OH-terminated α-cristobalite SiO2(101) with 4.9 single Si-OH groups per nm², band of the antisymmetric deformation of CH3 bonded to Al (4 modes per cell) at the reacting site after the step O-SiMe3* + AlMe3 → O-AlMe2* + SiMe4 (earlier: SiMe3(NMe2) binds at O-H and loses NMe2 as HNMe2), slab model with a cell area of 1.6 nm² | r2SCAN+rVV10 (remark: such values missed their lab check in r2SCAN+rVV10; the product may have lower forms) | harmonic wavenumber of the band's lowest mode 1451 cm-1 | harmonic wavenumber of the band's highest mode 1467 cm-1